Calculated properties

Q: What does harmonic transition-state theory on RPBE//rev-vdW-DF2 give for the reaction RuCl2(CO)2* → RuCl2(CO)* + CO* on Ru(0001)?
A: The log10 of the forward rate constant in s⁻¹ (200 °C) is 8.1, the log10 of the forward rate constant in s⁻¹ (300 °C) is 9.1, the log10 of the forward rate constant in s⁻¹ (400 °C) is 9.7 and the log10 of the backward rate constant in s⁻¹ (300 °C, per site at unit coverages) is 10.5.

Task: estimate the harmonic transition-state theory on r2SCAN+rVV10//rev-vdW-DF2 result for CH₃NH(a) → CH₃N(a) + H(a) on the Mo(110) facet (remark: the same calculation in rev-vdW-DF2 missed its lab check on barriers).
Answer: log10 of the forward rate constant in s⁻¹ (200 °C) 10.9, log10 of the forward rate constant in s⁻¹ (300 °C) 11.3, log10 of the forward rate constant in s⁻¹ (400 °C) 11.6 and log10 of the backward rate constant in s⁻¹ (300 °C, per site at unit coverages) 0.0